Calculated properties

Task: estimate the a learned potential, harmonic, on a structure that the potential relaxed and DFT didn't result for monoclinic tantalum vanadium oxide (TaVO5) [P21/c].
Answer: wavenumber of the lowest-lying q = 0 optical phonon computed with an ML potential (negative for an unstable mode) 37 cm⁻¹, highest zone-centre mode wavenumber from an ML force field neglecting LO/TO splitting 1076 cm⁻¹, MLIP-predicted frequency of the softest cell-doubling mode (negative for an unstable mode) 28 cm⁻¹, MLIP minimum phonon frequency ω_min (negative if imaginary, otherwise 0) 0 cm⁻¹, upper limit of the phonon spectrum predicted by an ML potential 1079 cm⁻¹ and mean phonon frequency ⟨ω⟩ (MLIP) 385 cm⁻¹